Simulation summary

## gas-phase reaction ScCp3 + HF → ScCp2F + CpH
CCSD(T)//PBE0-D3(BJ) results
remark: not checked against measurements
reaction enthalpy change, ΔH_rxn (298 K): -93.6 kJ/mol

## amorphous SiO2 surface with an OH density of 4.1 nm⁻², reaction O-H* + SiH3Cl → O-SiH3* + HCl, 1.45 nm² cell, gas at 10 Pa
transition-state theory on r2SCAN+rVV10 results
remark: this method missed its lab check on sticking probabilities; one patch of a glass that a learned potential made; the adsorbed and transition states count from slightly different forms of the surface; the reference surface relaxed to a lower form; the slab has a lower form
Arrhenius activation energy referenced to the adsorbed state at 250 °C: 0.96 eV
log10(A / s⁻¹) for the reaction from the adsorbed state at 250 °C: 11.3
decadic logarithm of the rate coefficient in s⁻¹ for reaction out of the adsorbed state at 250 °C: 2.1

## Sc3PbC [Pm-3m]
r²SCAN results
a-axis length: 4.546 Å
measured: a = 4.528 Å (cubic antiperovskite)

## Cu [Fm-3m], free-standing [100] NW (diameter 1.35 nm), 45 atoms per repeat
RPBE on rescaled r2SCAN geometries results
remark: not checked against measurements
E − E_bulk per atom at 0 K: 0.298 eV/atom
surface excess energy based on nominal area at 0 K: 1.34 J m-2

## isolated neutral Zr–I diatomic system, lowest electronic state found, positive if the I end is positive
scalar-relativistic r2SCAN results
μ(R = 2.4 Å): -2.39 D

## Si2N2O, O recoil, sinoite structure, axes c < b < a, bonded to 2 Si, 200-atom cell at 0 K, kicked about 3° off the line of one of its bonds, away from that neighbour, 29° from pointing at a bonded neighbour, 99° from the c axis, on a line that passes 0.5 Å from the N atom 2.7 Å ahead
r2SCAN molecular dynamics results
maximum PKA displacement at a recoil energy of 11.9 eV: 1.28 Å
maximum PKA displacement at a recoil energy of 14.3 eV: 1.50 Å
maximum PKA displacement at a recoil energy of 17.2 eV: 1.82 Å
maximum PKA displacement at a recoil energy of 18.8 eV: 2.13 Å
maximum PKA displacement at a recoil energy of 20.6 eV: 3.23 Å

## Mn solute at the Σ17 (530)[001] symmetrical tilt GB in bcc Mo, substituting for Mo 0.5 Å from the boundary plane, one solute atom per 0.87 nm²
r²SCAN results
remark: this method missed its lab check
solute binding energy relative to a substitutional site in bulk Mo, negative if bound: -0.41 eV

## gaseous SFBr⁻, doublet, anion of: bromofluorosulfur
ωB97X-D3(BJ) results
Hirshfeld atomic charge of S: -0.17 e
Hirshfeld atomic charge of F: -0.28 e
Hirshfeld atomic charge of Br: -0.55 e
net Hirshfeld spin population at the S site: 0.73
net Hirshfeld spin population at the F site: 0.10
net Hirshfeld spin population at the Br site: 0.17

## hydroxyl-covered monoclinic HfO2(-111) with OH densities of 2.3 nm⁻² (terminal) and 2.3 nm⁻² (bridging), O atom (bonded to C and Si; one of 2 alike) of intact adsorbed Si(OEt)4, coverage 0.76 per nm²
r2SCAN+rVV10 results
O–C bond length: 1.41 Å
O–Si bond length: 1.70 Å
height along the surface normal, measured from the adsorbate-free slab's topmost heavy atom: 2.2 Å

## a free-standing (100) film of 6 cation layers cut from polar orthorhombic (Pca21) ZrO2, polar axis c, with 1 × (O replaced by 2 F) on each face per 26 Å² cell
r2SCAN+rVV10 results
remark: not checked against measurements
σ_surf along the 5.06 Å cell vector (tension-positive convention): -0.03 N/m
tension-positive surface stress at right angles to the cell's 5.06 Å side: -0.56 N/m
shear surface stress abs(f_12) (axis 1 along the 5.06 Å lattice vector): 1.61 N/m

## wurtzite GaN with B on 16.7% of the cation sites, stress-free, one quasi-random Ga40B8N48 cell, single domain
r2SCAN+rVV10 results
remark: this method missed its lab check; functionals disagree widely
d33: 0.4 pm/V
substrate-clamped piezoelectric response d33,f along c: -0.06 pm/V

## alpha-Al2O3, Zn-on-Al substitution, charge 0, spin 1/2, about C1 symmetry, nucleus: Al with 6 O at 1.85 to 1.96 Å, 1.89 Å from the atom with the most spin
HSE06 results
Voronoi atomic spin population ρ: -0.003 electrons
N_s↑ − N_s↓ in the atom's PAW sphere: -0.001 electrons
p-orbital spin population in the atom's PAW sphere: -0.002 electrons
d contribution to the site's PAW-sphere spin magnetisation: -0.001 electrons

## the gas-phase reaction Cu(acac)(C2Me2) → Cu(acac) + butyne, C2Me2: 2-butyne, acac: acetylacetonato, butyne: 2-butyne
CCSD(T)//PBE0-D3(BJ) results
bond dissociation enthalpy, ΔH_298: 164.3 kJ/mol

## zinc-blende GaAs [F-43m], P on Ga's site, in its lowest form at each charge
HSE06 results
E(+/2+) - E_VBM: 0.70 eV
pressure coefficient of the (+2/+1) charge transition level with respect to the valence band edge: 12 meV/GPa
rate of change with pressure of E_C − E_T for the (+2/+1) level: 105 meV/GPa

## AlNi [Pm-3m], Pd dissolved, rich limits set by the pure elements or spontaneous vacancies, ignoring other compounds
PBEsol on r2SCAN geometries results
remark: the same calculation in r2SCAN missed its lab check; this route is in doubt
equilibrium E_a for Ni-vacancy-assisted diffusion from the ground-state site, Ni-rich: 3.97 eV
activation energy for Al-vacancy-mediated diffusion at equilibrium under Ni-rich conditions, referenced to the most stable site: 2.90 eV
activation energy for Ni-vacancy-mediated diffusion at equilibrium under Al-rich conditions, referenced to the most stable site: 2.59 eV
equilibrium E_a for Al-vacancy-assisted diffusion from the ground-state site, Al-rich: 5.99 eV

## untwisted (0°) InSe bilayer with AbbA BccB interlayer registry, sites lettered from the bottom, anions in capitals, doped by two symmetric gates, carriers at 300 K, atoms held fixed, steps are vacuum above minus below, each extrapolated to the plane midway between the outermost atoms
rev-vdW-DF2 with spin-orbit coupling results
remark: the same calculation in r2SCAN+rVV10 missed its lab check
out-of-plane potential step at hole sheet concentration p_s = 3×10¹³ cm⁻²: -9.0 mV
out-of-plane potential step at hole sheet concentration p_s = 1×10¹³ cm⁻²: -9.4 mV
out-of-plane potential step at hole sheet concentration p_s = 0.3×10¹³ cm⁻²: -9.7 mV
potential jump at n = p = 0: -9.8 mV
Δφ (0.3×10¹³ electrons/cm²): -11.0 mV
Δφ (1×10¹³ electrons/cm²): -13.3 mV

## CdPtCa [Pnma], r2SCAN structure, axes b < a < c
HSE06 results
areal ballistic conductance for transport normal to the (001) plane: 0.454 ×10¹⁵ S/m²
areal ballistic conductance for transport normal to the (100) plane: 0.408 ×10¹⁵ S/m²
areal ballistic conductance for transport normal to the (010) plane: 0.411 ×10¹⁵ S/m²
areal ballistic conductance for transport normal to the (110) plane: 0.447 ×10¹⁵ S/m²
areal ballistic conductance for transport normal to the (101) plane: 0.421 ×10¹⁵ S/m²
areal ballistic conductance for transport normal to the (011) plane: 0.447 ×10¹⁵ S/m²

## gaseous Mo(NMe2)⁻, quintet, anion of: (dimethylamido)molybdenum
B2GP-PLYP-D3(BJ)//ωB97X-D3(BJ) results
remark: spin-contaminated
electronic energy of the S = 3 state relative to the S = 2 state: 0.28 eV

## ZrO2 with the monoclinic P21/c structure and 6.25% cationic substitution by Si, clamped to the polar phase's (111) plane at -1% biaxial strain, in its own lowest orientation, one quasi-random Zr30Si2O64 cell
r²SCAN results
remark: not checked against measurements; the monoclinic phase is strongly distorted; linear only in small fields
mean static k value at fixed strain: 24.3
static relative permittivity perpendicular to the film, strain fixed, long axis ~55° and twofold axis ~55° from the normal, normal in its acute angle: 21.6
ε_min^S (static, smallest principal value): 17.3
intermediate principal clamped static permittivity ε^S: 23.7
largest principal static dielectric constant at fixed strain: 31.8

## (OH + H)/Si(100)-(2×1) with one pair on every dimer and all pairs oriented alike along the row, band of the N-C stretch of CH3 bonded to N (mixed with the C-C stretch of CH3 bonded to C; the lower in wavenumber of 2 such; 3 modes per cell) at the reacting site after the step O-H* + Hf(NEtMe)4 → O-Hf(NEtMe)3* + HNEtMe, 1.2 nm² cell
GGA-PBEsol results
remark: not checked against measurements; the product may have lower forms; rough, from few k-points
total in-plane IR intensity per cell (both components added): 240 km/mol

## β-Si3N4(0001) with surface group densities of 6.0 nm⁻² for NH2 and 6.0 nm⁻² for NH, etch step (*N)2(*NH)SiBr + HF(g) + H2O(g) → (*N)2(*NH)SiF + HBr(g) + H2O(g) (HF replacing Br, with H2O as the proton's relay), 1.50 nm² cell
HSE06-D3(BJ)//r2SCAN+rVV10 with a ωB97M-V cluster correction results
remark: r2SCAN+rVV10 missed its lab check on barriers; a higher saddle may lie on the way; the saddle covers only part of the step
activation energy E_a with respect to the adsorbed reactant state: 1.64 eV
energy of the transition state with respect to the infinitely separated reactants: 0.55 eV
ΔE‡_rev (adsorbed products → TS): 1.73 eV

## amorphous InGaZnO4, H on metal at an O vacancy holding one H (charge +1)
r²SCAN results
remark: such values missed their lab check, which had only other elements; a learned potential made the glass; some sites aren't minima in HSE06; some sites include a lasting rearrangement of the glass
size of the quadrupole coupling C_Q of ²H (mean over the 8 sites where it's bonded to 2 In): 0.051 MHz
size of the quadrupole coupling C_Q of ²H (mean over the 7 sites where it's bonded to 1 In and 1 Ga): 0.056 MHz
size of the quadrupole coupling C_Q of ²H (mean over the 3 sites where it's bonded to 1 In, 1 Ga and 1 Zn): 0.060 MHz
size of the quadrupole coupling C_Q of ²H (mean over the 9 sites where it's bonded to 1 In and 1 Zn): 0.053 MHz
size of the quadrupole coupling C_Q of ²H (mean over the 3 sites where it's bonded to 1 In and 2 Zn): 0.035 MHz
size of the quadrupole coupling C_Q of ²H (mean over the 3 sites where it's bonded to 2 Zn): 0.061 MHz

## CF2 on OH-terminated hexagonal La2O3(0001) with 10.0 OH per square nanometre, coverage 0.83 per nm², reacted: split into CO (with O from the surface, unbound) and 2 × F (on La), 2 C-F bonds opened
ωB97M-V//r2SCAN+rVV10 results
remark: not checked against measurements; one of several forms of this termination; the surface is metastable, as it has a lower form; other products may be lower
E_ads for reactive adsorption from the gas phase (negative if exothermic): -4.56 eV

## Si42C10O64 model of amorphous silicon oxycarbide containing 9 at.% carbon and no hydrogen, one triplet O2 molecule, at one cell's bottleneck, in a ring of 10 Si, 1 C and 9 O atoms, centred 2.35 Å from the nearest atom of the undisturbed glass, closest contact O to O 2.49 Å, at the transition state
r2SCAN+rVV10 results
remark: the glass is a bond-switching model; the search can miss sites where the gas takes an electron or reacts
highest harmonic frequency of the guest (host atoms fixed): 1620 cm⁻¹
2nd highest harmonic vibrational wavenumber of the guest in the rigid glass: 280 cm⁻¹
guest harm. vib. freq. (3rd highest, glass fixed): 220 cm⁻¹
4th highest harmonic frequency from the guest-only partial Hessian: 130 cm⁻¹
5th highest harmonic frequency from the guest-only partial Hessian: 100 cm⁻¹

## CoAl [Pm-3m]
r2SCAN on rescaled PBEsol geometries results
remark: not checked against measurements
area-normalized bulk ballistic conductance G_bal/A along [001] at room temperature: 0.416 ×10¹⁵ S/m²

## zircon-type ZrSiO4, N-on-O substitution, charge -1, atom: Zr with 1 N at 2.03 Å and 7 O at 2.15 to 2.35 Å, 2.0 Å from the defect
HSE06 ΔSCF on r2SCAN geometries results
remark: such values missed their lab check, which had only other elements
change in zirconium 3d binding energy from its perfect-crystal value: -1.18 eV

## free-standing 1T-HfSe2 monolayer with Nb at the Hf site
HSE06 results
remark: such sites, shapes and spins missed their lab check
total spin magnetisation (q = -1): 2 μB
nearest-neighbor Nb–Se distance in charge state -1: 2.67 Å
Bader charge on Nb (q = -1): 1.55 e
total spin magnetisation (q = -2): 3 μB
nearest-neighbor Nb–Se distance in charge state -2: 2.71 Å
Bader charge on Nb (q = -2): 1.40 e

## wurtzite Al0.67Sc0.33N(0001) capacitor with short-circuited Au(111) electrodes, 8 cation planes thick, ordered alloy with zigzag chains of the rarer cation, fcc Au strained to fit the film, abrupt single-domain model
PBEsol with a finer k-mesh on r2SCAN+rVV10 geometries results
remark: the same calculation in HSE06 missed its lab check; an electrode reconstructed
n-type SBH (polarization away from the interface): 1.77 eV
n-type SBH (polarization into the interface): 1.12 eV
hole SBH at the interface on the tail side of the polarization vector: 0.81 eV
Schottky barrier for holes Φ_Bp (P toward the contact): 1.46 eV

## reaction [Co(H2O)6]²⁺ + NH3 ⇌ [Co(NH3)(H2O)5]²⁺ + H2O in aqueous solution
PBE0-D3(BJ)/SMD//B3LYP-D4 with no outer waters results
remark: the same calculation in ωB97M-V/SMD missed its lab check; the method's mean absolute error on like measurements is 8.8 log units
log K for binding at 25 °C: 5.5

## cubic perovskite NiCaH3, r2SCAN structure
r²SCAN results
ρ₀λ product (constant mean free path approximation): 13.4 ×10⁻¹⁶ Ω m²

## Yb-substituted polar orthorhombic Hf0.5Zr0.5O2 with Yb on 6.25% of cation sites and 1.56% of the O sites vacant to compensate it, stress-free, one quasi-random Hf15Zr15Yb2O63 cell, uniform polarization reversal through the tetragonal structure
r2SCAN+rVV10 results
remark: this method missed its lab check; real films switch at far lower fields
intrinsic E_c from the steepest slope of the path (forward): 10.6 MV/cm
intrinsic coercive field from max. dE/dP along the path, backward switching: 9.3 MV/cm

## interstitial O in amorphous In-Ga-Zn oxide (In:Ga:Zn = 2:1:3), at a site where it rests at charge 0 as a peroxide ion, with O bonded to Zn at 2.14 Å, In at 2.27 Å, In at 2.34 Å, and O bonded to Zn at 2.06 Å, Zn at 2.07 Å, Ga at 2.23 Å
r²SCAN results
remark: a learned potential made the glass; not checked against measurements, and a related check on crystals missed; one site in one model; includes a lasting rearrangement of the glass
E(2−/0) - E_VBM: 1.13 eV